DFT results

Task: estimate the rev-vdW-DF2 result for the reaction Ni(EtCp)2* → Ni(cyclo[C(CHCH3)CHCHCHCH])(EtCp)* + H* on Al/Ni-terminated NiAl(110) precovered with 1.8 CH3CH(CH2)CH3 per nm² (lateral cell area: 1.64 nm²) (remark: this method missed its lab check on clean surfaces' barriers).
Answer: activation barrier from the adsorbed reactant 0.81 eV

Task: estimate the optB88-vdW//rev-vdW-DF2 result for N₂O(ads) → NO(ads) + N(ads) on Rh(111) at a CO precoverage of 9.9 nm⁻² (lateral cell area: 1.01 nm²) (remark: the same calculation in rev-vdW-DF2 missed its lab check on clean surfaces' barriers; the barrier may be too high, as the path starts above the reactants' lowest state; the barrier may be too low, as DFT didn't follow the whole path; an earlier saddle may be higher).
Answer: activation barrier from the adsorbed reactant 0.77 eV, reverse activation barrier from the separately adsorbed products 1.46 eV, energy of the transition state relative to the gas-phase reactant 0.19 eV and energy of the transition state less that on the clean surface, both relative to the gas 0.57 eV

Q: What does r²SCAN+rVV10//rev-vdW-DF2 give for the elementary step HfH(NH₂)F* → HfH(NH₂)* + F* at the Hf/N-terminated (100) surface of HfN (remark: the same calculation in rev-vdW-DF2 missed its lab check)?
A: The activation barrier from the adsorbed reactant is 1.11 eV.

Q: What does r²SCAN+rVV10//rev-vdW-DF2 give for the reaction Ru(Me-amd)2(CO)2* → Ru(CH3NC(CH3)NCH2)(Me-amd)(CO)2* + H* on Al-terminated RuAl(100) precovered with 14.9 Al per nm² (1.61 nm² cell, Me-amd: N,N'-dimethylacetamidinate) (remark: the same calculation in rev-vdW-DF2 missed its lab check on clean surfaces' barriers; the surface itself rearranges; the layer is metastable)?
A: The activation barrier from the adsorbed reactant is 1.67 eV and the energy of the transition state relative to the gas-phase reactant is -0.84 eV.

Q: What does rev-vdW-DF2 give for RuOF₄(ads) → RuF₄(ads) + O(ads) on Ru(0001) at a CH₃ precoverage of 5.9 nm⁻² (lateral cell area: 1.02 nm²) (remark: this method missed its lab check on clean surfaces' barriers)?
A: The activation barrier from the adsorbed reactant is 0.18 eV and the energy of the transition state less that on the clean surface, both relative to the gas is 0.39 eV.

Task: estimate the r²SCAN+rVV10//rev-vdW-DF2 result for the reaction CoCp(CO)2* → Co(cyclo[CCHCHCHCH])(CO)2* + H* on Si-terminated CoSi2(111) precovered with 3.4 (Cp) per nm² (lateral cell area: 1.49 nm²) (remark: the same calculation in rev-vdW-DF2 missed its lab check on clean surfaces' barriers; the barrier may be far too high, as the path may not begin at the reactant's lowest pose; the surface itself rearranges; the layer rearranges into a higher form than its reference, and a lower one may exist; the search may have missed a lower arrangement of the layer).
Answer: activation barrier from the adsorbed reactant 1.84 eV and energy of the transition state relative to the gas-phase reactant 1.07 eV

Q: What does optB88-vdW//rev-vdW-DF2 give for C–SiI bond scission in cyclo[CH(SiI)CHCHCHCH]* giving (Cp)* + SiI* on Si/Ti-terminated C54-TiSi₂(131) (lattice axes a < b < c) (remark: the same calculation in rev-vdW-DF2 missed its lab check)?
A: The activation barrier from the adsorbed reactant is 0.76 eV.

Q: What does r²SCAN+rVV10//rev-vdW-DF2 give for SiH₄* dissociation into SiH₃* and H* on Si-terminated Mo₃Si(110) with 8.9 preadsorbed Cl atoms per nm² (lateral cell area: 1.35 nm²) (remark: the same calculation in rev-vdW-DF2 missed its lab check on clean surfaces' barriers; the layer rearranges into a higher form than its reference, and a lower one may exist)?
A: The activation barrier from the adsorbed reactant is 1.10 eV, the reverse activation barrier from the separately adsorbed products is 0.63 eV and the energy of the transition state relative to the gas-phase reactant is 0.85 eV.